DFT results

1. cubic MnNi3Se4 (#215), As replacing Se (As_Se), 1 out of 16: SevenNet-l3i5 (machine-learned potential) substitutional energy 0.3 eV
2. (110) tetragonal ordered Hf0.25Zr0.75N surface (#123), film 9.1 angstroms in thickness: DFT-PBEsol γ_surf 1.7 J/m2
3. orthorhombic ordered Sn0.25Si0.75 (#59): DFT-PBEsol average volume per atom 23 Å^3/atom
4. alpha-NbPd3, Ru replacing Pd (Ru_Pd) (site 2 of 2), 1 out of 27: rMS-RPBEl (remark: doubtful: it includes the strain energy of another functional's geometry) substitutional energy 0.8 eV
5. trigonal ordered W0.5Mo0.5Ru3 (#164), neutral Mo on the Ru site (Mo_Ru) (next to 3 Mo, 8 Ru and 1 W), 48-atom simulation cell: SG4 mean density of states in a window of roughly ±0.4 eV centred on EF 0.976 states/eV per atom
6. monoclinic W2S2SeTe (#8), sheet, 1L nanosheet: HSE06+D3 (remark: doubtful) electron affinity 3.8 eV
7. (100) monoclinic Hf2RuAu6 surface (#12), film 12.0 angstroms in thickness: HSE12s mean density of states in a window of roughly ±0.2 eV centred on EF 0.373 states/eV per atom
8. tetragonal Sc10Ge4N3 (#139), S replacing N (S_N) (site 1 of 2), 1 out of 6: optB88-vdW (remark: doubtful: it includes the strain energy of another functional's geometry) substitutional energy 2.7 eV
9. CdZn3Te4 (Pmm2): RS-DDH calculated bandgap 1.7 eV
10. (110) cubic Sr2PdAg surface (#225), film 13.2 angstroms in thickness: rev-vdW-DF2 (remark: doubtful) mean density of states in a window of roughly ±0.2 eV centred on EF 0.522 states/eV per atom
11. InSeO3F (P-1), (100) surface, 8.2 Å film: hybrid DFT (HSE06) calculated lowest direct band-gap energy E_dir 4.879 eV
12. tetragonal Cs2RhF4Cl2 (#139): hybrid DFT (HSE06) (remark: doubtful) calculated widest DOS gap near the Fermi level EF 2.015 eV
13. Ca4NAsTe (Cmcm), P substituting for As, 1 in 4: DFT-PBEsol substitutional energy 0.2 eV
14. (110) tetragonal Ti4TaRu3Al2 surface (#99), film 4.3 angstroms in thickness: BEEF-vdW mean density of states in a window of roughly ±0.2 eV centred on EF 0.910 states/eV per atom
15. (110) orthorhombic V2Ru2Ga surface (#63), film 11.9 angstroms in thickness: DFT-PBEsol calculated bandgap 0.0 eV
16. Y3RhZn2 (P4/mmm), neutral Y vacancy (14-fold site), 24-atom cell, from the pure elements: MACE-MPA-0 (machine-learned potential) ΔEf 2.1 eV